adsorbate-free Mo(110), surface Mo atom (bonded to 10 Mo, and to C of the adsorbate; level with the adsorbate-free surface's top heavy atom; one of 2 alike) beside intact adsorbed benzene, areal coverage of 0.89 per square nanometer; RPBE ΔSCF on r²SCAN+rVV10 geometries (remark: its lab check passed, but had no case like this); EB(Mo 3d5/2) (EF = 0, calibrated to one experimental line) 227.68 eV; XPS chemical shift of Mo 3d5/2 from the substrate component -0.22 eV